Calculated properties

a-InGaZnO4, Ga atom (bonded to 4 O; 3.92 Å from the defect) at interstitial H (charge -1; as H on metal; nearest metals Zn at 1.8 Å, Ga at 1.8 Å, In at 2.1 Å, In at 2.7 Å and Zn at 3.1 Å)
functional: r2SCAN
remark: not checked against measurements; a learned potential made the glass; usually not the lowest form at this charge; without the cell's charged background, about 0.2 eV higher per unit of positive charge; with the core hole its sign may differ
initial-state Ga 1s binding-energy shift (relative to its element's mean in the defect-free film): -0.39 eV
initial-state Ga 1s binding-energy shift (relative to the same atom without the defect): -0.12 eV

the gas-phase reaction Ga(nBu)Cl2 → GaCl2 + nBu
functional: a collision-limit estimate on r2SCAN-D4//PBE0-D3(BJ)
remark: not checked against measurements
log10 of an upper bound on the high-pressure rate constant in s⁻¹ (200 °C): -10.6
log10 of an upper bound on the high-pressure rate constant in s⁻¹ (300 °C): -5.2
log10 of an upper bound on the high-pressure rate constant in s⁻¹ (400 °C): -1.4

gas-phase reaction Sn(NHMe)4 → SnH(NHMe)3 + HN=CH2
functional: ωB97M-V//PBE0-D3(BJ)
remark: not checked against measurements
reaction enthalpy at 298 K: 109.1 kJ/mol
Gibbs energy of reaction at 298 K and 1 bar: 58 kJ/mol
Gibbs energy of reaction at 500 K and 1 bar: 21 kJ/mol
Gibbs energy of reaction at 700 K and 1 bar: -15 kJ/mol

orthorhombic BaNi2P4, r²SCAN geometry, a < b < c setting
functional: r2SCAN with spin–orbit coupling + Boltzmann transport with a constant relaxation time
remark: the same calculation in r2SCAN missed its lab check on Hall coefficients for a constant mean free path
ordinary weak-field Hall coefficient at 295 K (negative if electron-like) (field along a): 2.63 ×10⁻¹⁰ m³/C
ordinary weak-field Hall coefficient at 295 K (negative if electron-like) (field along b): 6.26 ×10⁻¹⁰ m³/C
ordinary weak-field Hall coefficient at 295 K (negative if electron-like) (field along c): 1.96 ×10⁻¹⁰ m³/C
ordinary weak-field Hall coefficient at 295 K (negative if electron-like) (averaged over directions): 3.62 ×10⁻¹⁰ m³/C